Computed values

At the ωB97M-V//ωB97X-D3(BJ) level, gaseous BCl2(NHMe2) (name: dichloro(dimethylamine)boron) (remark: not checked against measurements) shows an AIE of 5.10 eV.